Calculations on tetragonal Ti$_2$Ge (space group #140) with HSE yield a volume of 16.0 Å³/atom.
Calculations on rhombohedral Ru$_3$Ge$_4$ (space group #166) with PBEsol+DMFT yield a calculated band-gap energy of 0.00 eV.